Computed values

| Compound | Space group | Functional | Unscreened plasma energy of free electrons [eV] | Least unscreened plasma energy over polarisations [eV] | Lowest plasmon [eV] | Plasmonic quality −ε1/ε2 at 633 nm | Sunlight absorbed by an opaque piece [%] | Daylight through a 10 nm film [%] |
|---|---|---|---|---|---|---|---|---|
| Sc4RhAgAu2 | R-3m | r²SCAN | 5.05 | 4.72 | 12.05 | 0.55 | 40 | 54 |